Computed values

Q: What does optB88-vdW give for BRu2Si2Y2 (C2/m)?
A: The density of electronic states g(E) within roughly 0.4 eV on either side of the Fermi level is 0.436 states/eV per atom.

Q: What does PET-MAD-S 1.6 (machine-learned potential) give for a (0 0 1)-oriented Ba2InO4 surface (I4/mmm) (film thickness 6.6 Å)?
A: The surface energy is 0.60 J m⁻².

Task: estimate the PBEsol result for Al3As7Ga4 (P1).
Answer: calculated largest energy gap near the Fermi level 1.016 eV and calculated electronic gap between occupied and empty levels 1.016 eV

Task: estimate the PBEsol result for Au8InSn2 (C2/m) (remark: without LO-TO splitting).
Answer: top zone-centre optical mode 138 1/cm

Q: What does optB88-vdW give for Sr substituting for La in LaIrPdAs2 (P4/nmm) (1 in 8)?
A: The density of electronic states g(E) within roughly 0.4 eV on either side of the Fermi level is 0.476 states/eV per atom.

Task: estimate the PET-MAD-S 1.6 (machine-learned potential) result for Br5InTl4 (I4/m).
Answer: formation energy per atom -1.03 eV atom⁻¹

Q: What does PBEsol+DMFT give for ordered CrSn0.5Si1.5 (C2)?
A: The largest paramagnetic-state d-shell local moment at long times is 0.120 μB and the largest equal-time local magnetic moment of any d shell is 1.922 μB.

Task: estimate the HSE06 result for the (100) surface of SrRh2Sn2 (P4/nmm) (4.5 Å film) (remark: doubtful: it includes the strain energy of another functional's geometry).
Answer: surface energy 0.97 J m⁻²

Q: What does GAM give for a (1 0 0)-oriented HfNiSi2Ti surface (I-4m2) (film thickness 7.6 Å)?
A: The WF is 3.92 eV.

Task: estimate the PBEsol result for a substitutional tin impurity at the gallium site in perovskite GaO3Y (substitution level 1/8).
Answer: substitutional energy 3.08 eV

Q: What does N12-SX give for La2O9W2 (P-1)?
A: The calculated largest energy gap near the Fermi level is 4.816 eV and the calculated electronic gap between occupied and empty levels is 4.816 eV.

Task: estimate the SevenNet-l3i5 (machine-learned potential) result for the (001) surface of ScGe3 (Cmcm) (7.6 Å film).
Answer: surface energy 0.85 J m⁻²

Q: What does PET-OMAD-S+D3(BJ) (machine-learned potential) give for ordered Cd0.5Mg0.125Hg0.125Zn0.25Te (Imm2)?
A: The atomic volume is 31.3 Å3/atom.

Q: What does optB88-vdW give for a (11-20)-oriented Ge2Mg4PdPt surface (P-6m2) (film thickness 8.8 Å) (remark: doubtful: it includes the strain energy of another functional's geometry)?
A: The surface energy is 0.78 J m⁻².

Q: What does r2SCAN+rVV10 give for Co6Al7Ga (Pm) (remark: doubtful: it includes the strain energy of another functional's geometry)?
A: The ΔH_mix relative to Co3Ga4 (R-3m) and Co3Al4 (R-3m) is -5.734 meV per atom.

Task: estimate the HLE17 result for a (0 1 0)-oriented BrClHTl surface (Cm) (film thickness 15.0 Å).
Answer: CBM depth below vacuum 2.75 eV

Task: estimate the HSE06 result for the (100) surface of ZrWCoSi2 (I-4m2) (3.7 Å film) (remark: doubtful: it includes the strain energy of another functional's geometry).
Answer: surface energy 2.25 J m⁻²

Task: estimate the PBEsol result for a (1 0 0)-oriented Si2V3 surface (P4/mbm) (film thickness 12.6 Å).
Answer: WF 4.54 eV

Task: estimate the HSE06 result for a (1 1 0)-oriented AgBiIn surface (F-43m) (film thickness 4.8 Å) (remark: doubtful: it includes the strain energy of another functional's geometry).
Answer: surface energy 0.41 J m⁻²

Task: estimate the HSE06 result for ordered Mg0.5Hg0.5F (R-3m).
Answer: density of electronic states g(E) within roughly 0.4 eV on either side of the Fermi level 0.059 states/eV per atom

Q: What does HSE06 give for HfMn2O3 (P-62c)?
A: The magnetization M is 1.34 μB/atom.

Task: estimate the PBEsol result for a substitutional tellurium impurity at the bromine site in BrCaI2Rb (P21/m) (substitution level 1/6).
Answer: total spin magnetic moment of the cell 1 μB

Q: What does HSE06 give for a (110) thin film of BaZn (thickness ≈ 11 Å) (remark: doubtful)?
A: The WF is 2.49 eV.

Q: What does PBEsol give for BiPd12SbY2 (I4/mmm)?
A: The formation energy per atom is -0.58 eV atom⁻¹.

Task: estimate the OFR2 result for a neutral Ba interstitial in BaIrPtO6 (P312) (27-atom cell, from the pure elements) (remark: doubtful: it includes the strain energy of another functional's geometry).
Answer: E_form -3.75 eV

Task: estimate the r2SCAN result for MgPrNi4 (F-43m).
Answer: density of electronic states g(E) within roughly 0.4 eV on either side of the Fermi level 1.180 states/eV per atom, spin polarization P close to the Fermi level 64.19 % and max. atomic spin moment ms 1.941 μB

Task: estimate the TASK result for a 2D sheet of At2Sn (P63mc) (1 ML).
Answer: CBM depth below vacuum 2.95 eV

Task: estimate the rVV10 result for Mn substituting for Ta in TaS2 (R-3m) (1 in 8).
Answer: substitutional energy 1.44 eV

Q: What does PBEsol give for a substitutional phosphorus impurity at the nitrogen site in HfLaNO2 (I212121) (substitution level 1/6)?
A: The substitutional energy is 2.55 eV.

Q: What does HSE06 give for AuHf2Pt (P21/m)?
A: The calculated electronic band gap is 0.00 eV.

Q: What does PBEsol give for a neutral lanthanum interstitial in Ga2LaZr2 (I4/mmm) (periodic cell with 25 atoms)?
A: The density of electronic states g(E) within roughly 0.4 eV on either side of the Fermi level is 0.910 states/eV per atom.

Task: estimate the PBEsol result for a substitutional manganese impurity at the titanium site (next to 8 Rh and 4 Ti) in AuRh2Ti3 (P4/mmm) (substitution level 1/12).
Answer: substitutional energy 0.96 eV